Computed values

SnPb₃Cl₄I₄ (#1) by rVV10 (remark: doubtful: it relaxed to a cell whose proportions differ from the given one's by over 8%) => longitudinal sound velocity vl (polycrystalline) 2.320 km/s, polycrystalline transverse sound velocity 1.015 km/s, elastic-constant Debye temperature TD 103.6 K